Calculations on the (100) surface of UNi2As2 [P4/nmm] (6.2 Å film) with DFT-PBEsol yield a total magnetic moment per atom of 0.40 μ_B/atom.
With DFT (r2SCAN), we obtain for Bi substituting for Sb (next to 4 Ca and 8 Sb) in CaSb2 [Fddd] (1 in 16) (remark: doubtful: it includes the strain energy of another functional's geometry) a ΔE_sub of 0.10 eV.
Calculations on S substituting for P in CaRhP [P213] (1 in 8) with TM yield a DOS within ~0.4 eV of E_F of 0.328 states/eV per atom.
Calculations on Zn substituting for Pd (next to 2 Pd, 6 Ru and 4 Ta) in Pd3Ru3Ta2 [#47] (site fraction 1/12) with DFT (r2SCAN) yield a ΔE_sub of 0.08 eV.